rev-vdW-DF2//r2SCAN+rVV10 gives CoCp2 adsorbed on amorphous SiO2 with 4.1 OH per nm² (coverage 0.69 per nm², intact) (remark: the same calculation in r2SCAN+rVV10 missed its lab check; one small patch, and a learned potential made the glass; the surface is metastable, as it has a lower form) an E_ads (negative for stable adsorption) of -0.80 eV. rev-vdW-DF2//r2SCAN+rVV10 gives ZnMe2 adsorbed on hydroxylated monoclinic HfO2(-111), with 2.3 terminal OH and 2.3 bridging OH per nm² (coverage 0.76 per nm², intact) (remark: not checked against measurements) an E_ads (negative for stable adsorption) of -0.72 eV. RPBE-D3//r2SCAN+rVV10 predicts that Ta(NtBu)(NEt2)3 adsorbed on amorphous Al2O3 with 7.2 OH per nm² (coverage 0.45 per nm², intact) (remark: not checked against measurements; one small patch, and a learned potential made the glass; the surface is metastable, as it has a lower form; at best metastable, as a reacted form is lower in r2SCAN+rVV10) has an E_ads (negative for stable adsorption) of -1.30 eV. ωB97M-V//r2SCAN+rVV10 predicts that TaF5 adsorbed on Si(111)-(1×1)-H with monolayer H termination of the top Si atoms (coverage 0.87 per nm², intact) (remark: not checked against measurements; counts from the monomer, though the vapour can be largely dimers) has an E_ads (negative for stable adsorption) of -0.45 eV.